Computed values

crystal & method & remark & standard deviation across sites of the energy of a hydroxyl next to two trapped electrons relative to the hydride in charge state -1 [eV] \\
\hline
interstitial H in amorphous In-Sn-Zn oxide (In:Sn:Zn = 3:1:2) & DD-PBE0 & a learned potential made the glass; not checked against measurements; some of its traps are shallow in r2SCAN, and may ionise in a larger cell & 0.38 \\